DFT results

* Zr2CBi in #194: r²SCAN reflectance (450 nm) 44 %, reflectance (550 nm) 51 %, reflectance (633 nm) 51 %, reflectance (650 nm) 52 %
* Ti4NiN2 in #63: r²SCAN reflectance (450 nm) 47 %, reflectance (550 nm) 48 %, reflectance (633 nm) 52 %, reflectance (650 nm) 52 %
* Ag2Bi2PdO6 in #12: r²SCAN gap slope with pressure -20.4 meV/GPa, computed gap slope with log volume 0.68 eV, computed least direct gap slope with log volume -0.07 eV, hydrostatic bulk modulus 33.2 GPa
* Fe15Ni in #221: r²SCAN permittivity at 633 nm (ε1) -2.0, permittivity at 633 nm (ε2) 19